Computed values

Task: estimate the MACE-MPA-0 (machine-learned potential) result for Ba3Ti2S6 (space group I4/mmm, no. 139) (-0.5% biaxial strain in the (001) plane).
Answer: energy relative to the unstrained structure 0.411 meV/atom and direction-averaged in-plane stress σip (positive for tension) -0.509 GPa

Q: What does r²SCAN+rVV10 give for orthorhombic PbO (+1% biaxial strain in the (100) plane, other dimensions held)?
A: The energy relative to the unstrained structure is 1.308 meV/atom and the direction-averaged in-plane stress σip (positive for tension) is 1.066 GPa.

Q: What does PET-OMAD-S (machine-learned potential) give for hexagonal HfB2 (+3% uniaxial strain along [11-20])?
A: The energy relative to the unstrained structure is 13.51 meV/atom and the tension-positive uniaxial stress is 14.49 GPa.

Task: estimate the BEEF-vdW result for SnGeSe4 (space group C2/m, no. 12) (+1.5% biaxial strain in the (100) plane).
Answer: energy relative to the unstrained structure 4.082 meV/atom and direction-averaged in-plane stress σip (positive for tension) 1.546 GPa

Task: estimate the GGA-PBEsol result for CdZnS2 (space group P-4m2) (+0.8% uniaxial strain along [001]).
Answer: energy relative to the unstrained structure 0.152 meV/atom and tension-positive uniaxial stress 0.345 GPa

Task: estimate the GGA-PBEsol result for wolframite-type InVO4 (space group P2/c) (+1.5% biaxial strain in the (100) plane).
Answer: energy relative to the unstrained structure 3.622 meV/atom and direction-averaged in-plane stress σip (positive for tension) 3.505 GPa

Q: What does rev-vdW-DF2 give for In2Al2As3Sb (space group R3m, no. 160) (+1% uniaxial strain along [1-100])?
A: The energy relative to the unstrained structure is 0.362 meV/atom and the tension-positive uniaxial stress is 0.570 GPa.

Q: What does r²SCAN+D3(BJ)-ATM give for LaAgOSe (space group P4/nmm, no. 129) (-2% uniaxial strain along [001])?
A: The energy relative to the unstrained structure is 1.554 meV/atom and the tension-positive uniaxial stress is -1.242 GPa.

Q: What does GGA-PBEsol give for PbSe2 (space group Pa-3) (+2.4% biaxial strain in the (111) plane, other dimensions held)?
A: The energy relative to the unstrained structure is 9.018 meV/atom and the direction-averaged in-plane stress σip (positive for tension) is 1.890 GPa.

Q: What does SevenNet-0 (machine-learned potential) give for Sc4PAsBi2 (space group P2/m) (+5.4% shear strain between [010] and [001])?
A: The energy relative to the unstrained structure is 4.070 meV/atom and the shear stress is 0.993 GPa.

Task: estimate the r²SCAN result for K2HOCl (space group P21/m, no. 11) (+2% uniaxial strain along [001], other dimensions held).
Answer: energy relative to the unstrained structure 1.023 meV/atom and tension-positive uniaxial stress 0.774 GPa

Q: What does DFT-LDA give for TeS2 (space group R-3m) (-1% biaxial strain in the (0001) plane)?
A: The energy relative to the unstrained structure is 1.675 meV/atom and the direction-averaged in-plane stress σip (positive for tension) is -1.166 GPa.

Q: What does PET-OMat-S (machine-learned potential) give for Ca4Bi2O (space group I4/mmm, no. 139) (+1.5% shear strain between [100] and [001])?
A: The energy relative to the unstrained structure is 0.475 meV/atom and the shear stress is 0.371 GPa.

Q: What does MACE-MPA-0 (machine-learned potential) give for GeGa2O4 (space group Ama2, no. 40) (-2% biaxial strain in the (010) plane)?
A: The energy relative to the unstrained structure is 4.516 meV/atom and the direction-averaged in-plane stress σip (positive for tension) is -2.364 GPa.

Q: What does GGA-PBEsol give for BaSe2S (space group P-421m, no. 113) (-2% uniaxial strain along [100])?
A: The energy relative to the unstrained structure is 1.088 meV/atom and the tension-positive uniaxial stress is -0.655 GPa.

Q: What does vdW-DF give for YFI2 (space group P63/mmc, no. 194) (+3% biaxial strain in the (11-20) plane, other dimensions held)?
A: The energy relative to the unstrained structure is 8.696 meV/atom and the direction-averaged in-plane stress σip (positive for tension) is 1.422 GPa.

Q: What does GGA-PBEsol give for MgZn4O5 (space group I4/mmm, no. 139) (+1.5% biaxial strain in the (100) plane)?
A: The energy relative to the unstrained structure is 4.047 meV/atom and the direction-averaged in-plane stress σip (positive for tension) is 4.634 GPa.

Task: estimate the AM05 result for rhombohedral KNbO3 (space group R3m) (+1% biaxial strain in the (11-20) plane).
Answer: energy relative to the unstrained structure 1.488 meV/atom and direction-averaged in-plane stress σip (positive for tension) 2.163 GPa

Task: estimate the rVV10 result for TaWSe3S (space group Pm, no. 6) (-1.5% biaxial strain in the (001) plane).
Answer: energy relative to the unstrained structure 6.766 meV/atom and direction-averaged in-plane stress σip (positive for tension) -3.163 GPa

Task: estimate the PET-OMAD-S (machine-learned potential) result for CdSnPAs (space group I212121, no. 24) (+1% biaxial strain in the (100) plane).
Answer: energy relative to the unstrained structure 1.185 meV/atom and direction-averaged in-plane stress σip (positive for tension) 0.706 GPa

Task: estimate the MS2 result for SnSi3 (space group P3m1, no. 156) (-2% uniaxial strain along [0001]).
Answer: energy relative to the unstrained structure 5.347 meV/atom and tension-positive uniaxial stress -3.669 GPa

Q: What does GFN1-xTB (tight binding) give for Ga2Al2P3Sb (space group R3m, no. 160) (+4.5% shear strain between [0001] and [1-100])?
A: The energy relative to the unstrained structure is 4.069 meV/atom and the shear stress is 1.292 GPa.

Task: estimate the MS0 result for CuPt-ordered Ga2PAs (+1% biaxial strain in the (0001) plane).
Answer: energy relative to the unstrained structure 5.326 meV/atom and direction-averaged in-plane stress σip (positive for tension) 1.689 GPa

Q: What does GGA-PBEsol give for Be2SnGeAs4 (space group I-4, no. 82) (+2% biaxial strain in the (001) plane)?
A: The energy relative to the unstrained structure is 6.312 meV/atom and the direction-averaged in-plane stress σip (positive for tension) is 2.373 GPa.

Task: estimate the optB88-vdW result for Hf2ZrSnSe8 (space group P3m1, no. 156) (+2.4% shear strain between [11-20] and [0001]).
Answer: energy relative to the unstrained structure 0.417 meV/atom and shear stress 0.217 GPa

Q: What does rigid-ion Morse (force field) give for Ni2SiO4 spinel (-1.5% biaxial strain in the (111) plane)?
A: The energy relative to the unstrained structure is 5.531 meV/atom and the direction-averaged in-plane stress σip (positive for tension) is -6.407 GPa.

Task: estimate the PET-MAD-S 1.6 (machine-learned potential) result for NiAs-type TiSe (+2% biaxial strain in the (11-20) plane).
Answer: energy relative to the unstrained structure 9.797 meV/atom and direction-averaged in-plane stress σip (positive for tension) 4.502 GPa

Task: estimate the r²SCAN+D4+SOC result for MgHgZnCdTe4 (space group Cm, no. 8) (-1% biaxial strain in the (010) plane).
Answer: energy relative to the unstrained structure 1.372 meV/atom and direction-averaged in-plane stress σip (positive for tension) -0.667 GPa

Q: What does rVV10 give for W2Mo2S7Se (space group P3m1, no. 156) (+0.75% biaxial strain in the (0001) plane)?
A: The energy relative to the unstrained structure is 1.672 meV/atom and the direction-averaged in-plane stress σip (positive for tension) is 1.869 GPa.

Q: What does r²SCAN give for Mg2CaBN3 (space group P63/mmc) (-0.5% biaxial strain in the (0001) plane)?
A: The energy relative to the unstrained structure is 0.427 meV/atom and the direction-averaged in-plane stress σip (positive for tension) is -0.973 GPa.

Q: What does r²SCAN give for CaHfGeO5 (space group C2/c, no. 15) (+3% biaxial strain in the (001) plane)?
A: The energy relative to the unstrained structure is 15.23 meV/atom and the direction-averaged in-plane stress σip (positive for tension) is 5.876 GPa.

Q: What does rSCAN give for 2H-SiC (space group P63mc) (+1.2% uniaxial strain along [1-100])?
A: The energy relative to the unstrained structure is 2.298 meV/atom and the tension-positive uniaxial stress is 6.079 GPa.